According to DFT (r2SCAN), Co3RhS8 (#148) has a volume of 14.6 Å³/atom.